{"compound": "Nb3TiN4", "space_group": "Pm-3m", "method": "r²SCAN", "D_calc [g/cm3]": 7.60, "formation energy ΔE_cp relative to the most competing phases [meV per atom]": 178, "atomization energy per atom [eV per atom]": 6.70, "Fermi-level density of states [per eV per atom]": 0.46}
{"compound": "Rb2GeF6", "space_group": "P63mc", "method": "r2SCAN, static, by perturbation theory", "largest static nonlinear optical coefficient d for parallel polarisations [pm/V]": 0.07, "powder average of the second-order non-linear coefficient d at zero frequency [pm/V]": 0.0575}
{"compound": "spinel MgTm2Se4", "method": "r2SCAN+rVV10", "lattice thermal conductivity along the a axis at room temperature from the Boltzmann transport equation with r2SCAN [W/mK]": 5.44, "κ_ph(300 K) parallel to b from the Peierls–Boltzmann equation at the r²SCAN level [W/mK]": 5.44, "κ_ph ∥ c (300 K, BTE, r2SCAN) [W/mK]": 5.44, "mean free path above which phonons carry half of the heat at room temperature (Boltzmann transport, r²SCAN) [nm]": 136.4, "Tr(κ_L)/3 of the isotopically pure material at room temperature (BTE, r2SCAN functional) [W/mK]": 5.50, "four-phonon contribution to the total scattering rate of heat-carrying phonons at room temperature (BTE, r2SCAN) [%]": 10.8}
{"compound": "ZnCu2SiSe3S", "space_group": "Cm", "method": "r2SCANh", "computed energy band gap [eV]": 1.7}
{"compound": "L12 Rh3Ti", "method": "r2SCAN, for the best-conducting or the mean polarisation", "remark": "above a zero of ε1 at 0.76 eV that is too damped to count", "lowest plasmon energy (best-conducting or mean polarization) [eV]": 9.70}
{"compound": "VMg2O3", "space_group": "C2/m", "method": "r2SCAN+U with the gap of HSE06, with independent particles", "film extinction coefficient at 193 nm": 0.04, "film n at 193 nm": 2.04}
{"compound": "Ti2ScN2", "space_group": "C2/m", "method": "r²SCAN", "heat of formation [eV per atom]": -1.7}
{"compound": "YFe5B2", "space_group": "Immm", "method": "r²SCAN", "maximum on-site magnetic moment [Bohr magnetons]": 2.36, "J_s [T]": 1.31, "magnitude of the spin polarisation of the Fermi-level density of states [%]": 6, "energy of the lowest non-ferromagnetic order relative to the ferromagnetic state [meV per magnetic atom]": 131}
{"compound": "V2TaC", "space_group": "C2/m", "system": "spin-orbit: if heavy", "method": "Ziman's formula (on r2SCAN's electron-phonon coupling, with PBEsol's spin-orbit correction)", "d ln ρ_e-ph/dT at room temperature (r2SCAN, SOC-corrected where applicable) [% per K]": 0.411}
{"compound": "Bi2(SeO3)3", "space_group": "P21/c", "method": "r²SCAN", "high-frequency dielectric constant ε_∞ (r2SCAN)": 4.35}
{"compound": "SnMgO3", "space_group": "Pna21", "method": "HSE06", "computed minimum direct energy gap [eV]": 4.19, "D_calc [g/cm3]": 5.89}
{"compound": "AgBSe2", "space_group": "C2", "method": "r2SCAN+rVV10", "bulk elastic modulus [GPa]": 76}
{"compound": "Ag2SiO3", "space_group": "P212121", "method": "HSE06", "heat of formation [eV per atom]": -1.5}
{"compound": "LiNb8O10", "space_group": "I41/amd", "method": "r²SCAN", "bulk elastic modulus [GPa]": 172}
{"compound": "Cu3SbS3", "space_group": "P212121", "method": "HSE06", "computed minimum direct energy gap [eV]": 2.10, "computed energy gap including spin-orbit interaction [eV]": 1.83, "experiment": "Cu3SbS3 (I-43m): band gap = 1.0 eV (approximate)"}
{"compound": "Ba4O3", "space_group": "Pm-3m", "system": "(211)-oriented surface", "method": "r2SCAN+rVV10", "surface energy [J/m^2]": 0.6}